Computed values

Q: What does LAK on r²SCAN geometries give for a Ga atom (bonded to 4 O; 3.54 Å from the defect) at an O vacancy holding one H (charge +1; as H on metal; the missing O was bonded to 1 Ga and 3 Zn; nearest metals Zn at 1.8 Å, Zn at 1.9 Å, Zn at 2.8 Å, Ga at 3.0 Å and Zn at 3.2 Å) in amorphous gallium-zinc oxide (1:2 Ga:Zn) (remark: such values missed their lab check; a learned potential made the glass; includes a lasting rearrangement of the glass)?
A: The quadrupole coupling C_Q of ⁷¹Ga is 9.0 MHz.